{"compound": "amorphous InGaZnO4 (cooled at 270 K/ps)", "system": "Zn atom (bonded to 4 O; 2.86 Å from the defect) at interstitial H (charge -1; as a hydroxyl; nearest metals Zn at 2.4 Å, Zn at 2.5 Å, Ga at 2.5 Å, Zn at 2.9 Å and Zn at 3.1 Å)", "method": "HSE06 on r²SCAN geometries", "remark": "such values missed their lab check; a learned potential made the glass; metals trap two of the electrons, and in HSE06 such forms are almost never as stable as charge +1", "⁶⁷Zn quadrupole coupling constant (C_Q) [MHz]": -24.8}